Simulation summary

We ran GGA-PBE on L1₁-ordered PtCu (remark: doubtful) and found that its density of states within about 0.2 eV of the Fermi energy is 0.413 states/eV per atom.

When fcc Ca (biaxially strained by +2% in the (111) plane) is calculated with GGA-PBE, the density of states within about 0.2 eV of the Fermi energy is 1.188 states/eV per atom, the average electron speed at the Fermi level is 4.237 10⁵ m/s, the ω_p ∥ c is 4.013 eV, the ⟨ρλ⟩ (orientational average) is 12.17 10⁻¹⁶ Ω m², the resistivity–mean free path product in the basal plane is 11.13 10⁻¹⁶ Ω m² and the out-of-plane (c-axis) ρλ product is 14.95 10⁻¹⁶ Ω m².

When TiRhAl₂ [P6̄m2] (keeping the TiAgAl₂ lattice) is calculated with GGA-PBEsol, the density of states within about 0.2 eV of the Fermi energy is 0.868 states/eV per atom, the average electron speed at the Fermi level is 3.001 10⁵ m/s, the direction-averaged Drude plasma frequency is 4.226 eV, the in-plane Drude plasma frequency is 4.675 eV, the ω_p ∥ c is 3.143 eV and the ⟨ρλ⟩ (orientational average) is 10.35 10⁻¹⁶ Ω m².

We ran rSCAN on TiAl3 [P4/mmm] and found that its density of states within about 0.2 eV of the Fermi energy is 0.693 states/eV per atom and its average electron speed at the Fermi level is 4.081 10⁵ m/s.

We ran GGA-PBEsol on TaWMoC₂ [R3m] and found that its density of states within about 0.2 eV of the Fermi energy is 0.494 states/eV per atom, its arithmetic mean of the Voigt and Reuss shear moduli is 142.9 GPa, its Young's modulus E in the Hill approximation is 372.2 GPa, its elastic stiffness c11 is 531.6 GPa, its elastic stiffness c12 is 181.3 GPa and its elastic stiffness c13 is 226.6 GPa.

When HfTaC [R3m] is calculated with r²SCAN, the density of states within about 0.2 eV of the Fermi energy is 0.585 states/eV per atom and the average electron speed at the Fermi level is 4.360 10⁵ m/s.

We ran GGA-PBE on Mg₂Ni₃B [R3̄m] (keeping the Mg₂Ni₃P lattice) and found that its density of states within about 0.2 eV of the Fermi energy is 0.553 states/eV per atom.

We ran GGA-PBEsol on MoW2 [I4/mmm] (on the lattice of NbW2) and found that its density of states within about 0.2 eV of the Fermi energy is 0.531 states/eV per atom, its average electron speed at the Fermi level is 6.991 10⁵ m/s, its direction-averaged Drude plasma frequency is 7.508 eV, its in-plane Drude plasma frequency is 7.523 eV, its ω_p ∥ c is 7.478 eV and its ⟨ρλ⟩ (orientational average) is 7.738 10⁻¹⁶ Ω m².

When 1T-LiTiS₂ (biaxially strained by -0.8% in the (112̄0) plane) is calculated with DFT-LDA, the density of states within about 0.2 eV of the Fermi energy is 0.469 states/eV per atom, the average electron speed at the Fermi level is 4.040 10⁵ m/s, the E_strained − E_unstrained is 1.091 meV per atom and the average in-plane normal stress (+ tensile, − compressive) is -1.382 GPa.

We ran r²SCAN+rVV10+SOC on Ag₂InGa [P4/mmm] (keeping the Ag₂InSn lattice) and found that its density of states within about 0.2 eV of the Fermi energy is 0.341 states/eV per atom and its average electron speed at the Fermi level is 11.71 10⁵ m/s.

We ran r²SCAN+rVV10 on Ba₂N [R3̄m] (under an applied pressure of 2 GPa) and found that its density of states within about 0.2 eV of the Fermi energy is 0.596 states/eV per atom and its average electron speed at the Fermi level is 2.939 10⁵ m/s.

When SrNi₂As₂ [I4/mmm] is calculated with GGA-PBE, the density of states within about 0.2 eV of the Fermi energy is 0.538 states/eV per atom.

When NbC [P6₃/mmc] (keeping the NbN lattice) is calculated with GGA-PBEsol, the density of states within about 0.2 eV of the Fermi energy is 0.528 states/eV per atom.

We ran optB86b-vdW on B2 IrAl [Pm3̄m] (-1.5% (001) biaxial strain, out-of-plane dimension fixed) and found that its density of states within about 0.2 eV of the Fermi energy is 0.255 states/eV per atom, its direction-averaged Drude plasma frequency is 4.367 eV, its in-plane Drude plasma frequency is 4.255 eV, its ω_p ∥ c is 4.581 eV, its ⟨ρλ⟩ (orientational average) is 23.34 10⁻¹⁶ Ω m² and its resistivity–mean free path product in the basal plane is 26.40 10⁻¹⁶ Ω m².

When LaRh₂B₂C [I4/mmm] (keeping the LaNi₂B₂C lattice) is calculated with TPSS, the density of states within about 0.2 eV of the Fermi energy is 0.328 states/eV per atom.

We ran PBE+D3(BJ) on SrZn2Sb2 [P-3m1] (+4.5% biaxial strain in the (0001) plane, other dimensions held) (remark: doubtful) and found that its density of states within about 0.2 eV of the Fermi energy is 0.063 states/eV per atom.